Computed values

DFT-PBEsol run on Cd6S3TeSe2 [P31m] (remark: doubtful: it includes the strain energy of another functional's geometry) finished: energy of mixing from Cd2SSe and Cd2STe in the P3m1 structure = -0.785 meV/atom
DFT-PBEsol run on Cd6S3Te2Se [P31m] (remark: doubtful: it includes the strain energy of another functional's geometry) finished: energy of mixing from Cd2SSe and Cd2STe in the P3m1 structure = -0.654 meV/atom